Crystal & Space group & System & Method & Remark & E − E(most stable terrace site) [eV] \\
\hline
molybdenum (Mo) & Im$\bar{3}$m, no. 229 & C atom adsorption on the (110) surface, C adsorbed at the step and coordinated to 2 Mo in the edge row and 2 Mo in the terrace, on unreconstructed stepped (5 4 $\bar{1}$) with 11.5 Å terraces and steps parallel to [1$\bar{1}$1], one C every 8.1 Å along the step & RPBE on rescaled PBEsol geometries & not checked against measurements & 0.08 \\
ruthenium (Ru) & P6$_{3}$/mmc, no. 194 & C atom adsorption on the (0001) surface, stepped (01$\bar{1}$9), unreconstructed, step type: A (close-packed, square microfacet), step sequence: alternating A/B, avg. terrace width: 10.5 Å, C line density: 1 per 8.1 Å of step, C site: step, bonded neighbors: 2 Ru (step edge) + 2 Ru (step foot) & RPBE on rescaled PBEsol geometries & not checked against measurements & -0.03 \\
silver (Ag) & Fm$\bar{3}$m, no. 225 & Cl atom adsorption on the (111) surface, stepped (557) face without reconstruction, close-packed A ledges with square microfacets, 14.1 Å terrace width, one Cl adatom per 8.6 Å of ledge, sitting in an hcp hollow halfway across the terrace and binding 3 terrace Ag atoms & RPBE on rescaled PBEsol geometries & not checked against measurements & 0.03 \\
Cu & Fm-3m & adsorbed atomic H on the (111) surface, unreconstructed, with the A step (close-packed, with a square microfacet), on the vicinal (557) surface with terraces 12.4 Å wide, one H per 7.6 Å of step, with H at the step, in an fcc hollow, bonded to 1 Cu of the step's edge and 2 Cu of the terrace & GGA-PBEsol & not checked against measurements & -0.01 \\
rhodium (Rh) & Fm$\bar{3}$m, no. 225 & O atom adsorption on the (111) surface, step adsorption of O on unreconstructed Rh(557), A steps ({100} microfacets), 13.1 Å wide terraces, 1 O per 8.0 Å of step, binding to 2 Rh in the edge row & GGA-PBEsol & not checked against measurements & -0.19 \\